First-principles data

Crystal	Method	Remark	Separated-electrode WF [eV]	Work of separation W<sub>sep</sub> without relaxation [J m-2]
largely disordered LaW on amorphous HfSiO4	r2SCAN	a learned potential made the glass	2.650	3.074